Computed values

Calculations on the (311) surface of Cu (Fm-3m) (7.5 Å film) with LDA (remark: doubtful: it includes the strain energy of another functional's geometry) yield a surface energy of 2.13 J/m2. In experiments on Cu (Fm-3m), the mean surface energy is 1.78 J/m².